First-principles data

With vdW-DF2, we obtain for Ga substituting for Zn (site 1 of 2) in MgZnTe2 (space group R3m) (1 in 8) (remark: doubtful: the moment doesn't fit the electron count, so bands are partly filled on this k-mesh) a net spin moment of the cell of 0.532 μB and a largest spin moment on one atom of 0.133 μB.
Calculations on a neutral Sc vacancy defect (Vac_Sc) (site 2 of 2) in InScN2 (space group P-1, no. 2) (24 atoms per supercell) with LAK yield a net spin moment of the cell of 2.959 μB and a largest spin moment on one atom of 0.304 μB.
With PBE, we obtain for a Hg substitutional on Ga (Hg_Ga) (site 1 of 2) in AlGa2In3P6 (space group P3m1, no. 156) (1 out of 6) (remark: doubtful) a net spin moment of the cell of 0.333 μB and a largest spin moment on one atom of 0.035 μB.
With PBEsol, we obtain for a Sb substitutional on Te (Sb_Te) in Cd2SeTe (space group P3m1, no. 156) (1 out of 9) (remark: doubtful) a net spin moment of the cell of 0.001 μB and a largest spin moment on one atom of 0.000 μB.
With PBEsol, we obtain for a neutral Zn vacancy defect (Vac_Zn) (next to 3 S and 1 Se) in Zn3Cd3S5Se (space group P3m1, no. 156) (36 atoms per supercell) (remark: doubtful) a net spin moment of the cell of 0.023 μB.
With r2SCAN, we obtain for O substituting for N in Al2GaBNP3 (space group Amm2) (1 in 4) (remark: doubtful) a net spin moment of the cell of 0.259 μB and a largest spin moment on one atom of 0.052 μB.
Calculations on S substituting for I in a sheet of CdI2 (under +1% of biaxial strain in its plane, 12.5% S) with LDA yield a net spin moment of the cell of 1 μB and a largest spin moment on one atom of 0.353 μB.
Calculations on a P substitutional on Si (P_Si) (site 6 of 9) in GeSi3 (space group P3m1, no. 156) (doped with 11.1% phosphorus) with SCAN (remark: doubtful) yield a net spin moment of the cell of 0.142 μB and a largest spin moment on one atom of 0.022 μB.
Calculations on a neutral Al vacancy (site 1 of 2) in Ga2AlP3 (space group P3m1) (36-atom cell) with PBEsol (remark: doubtful) yield a net spin moment of the cell of 0.105 μB and a largest spin moment on one atom of 0.017 μB.
With PBE, we obtain for a neutral Ti vacancy defect (Vac_Ti) in titanium orthosilicate (TiSiO4) (space group F-43m, no. 216) (24 atoms per supercell) a net spin moment of the cell of 4 μB and a largest spin moment on one atom of 0.672 μB.
Calculations on a neutral F vacancy (site 3 of 4) in LuSc2F9 (space group Cmmm) (24-atom cell) with r2SCAN yield a net spin moment of the cell of 1 μB and a largest spin moment on one atom of 0.127 μB.
With r²SCAN+D3(BJ), we obtain for a S substitutional on F (S_F) (next to 3 F, 1 Lu, 3 O and 3 Y) in YLuO2F2 (space group R3m, no. 160) (1 out of 8) a net spin moment of the cell of 1 μB and a largest spin moment on one atom of 0.381 μB.
With PBE, we obtain for a neutral S vacancy defect (Vac_S) (next to 3 Hf) in SnHfS2Se2 (space group P3m1, no. 156) (24 atoms per supercell) (remark: doubtful: the moment doesn't fit the electron count, so bands are partly filled on this k-mesh) a net spin moment of the cell of 1.489 μB and a largest spin moment on one atom of 0.441 μB.
Calculations on a Bi substitutional on S (Bi_S) (site 1 of 4) in Mo3WS8 (space group P-6m2, no. 187) (1 out of 24) with rVV10 (remark: doubtful) yield a net spin moment of the cell of 0.500 μB and a largest spin moment on one atom of 0.082 μB.
With PBEsol, we obtain for a neutral Ti vacancy defect (Vac_Ti) (site 1 of 2) in BST 50/50 (BaSrTi2O6) (space group Cm, no. 8) (30 atoms per supercell) a net spin moment of the cell of 4 μB and a largest spin moment on one atom of 0.744 μB.
Calculations on a Sb substitutional on Ge (Sb_Ge) (site 2 of 2) in ZrHfGe2O8 (space group C2, no. 5) (1 out of 4) with PBE yield a net spin moment of the cell of 0.998 μB and a largest spin moment on one atom of 0.232 μB.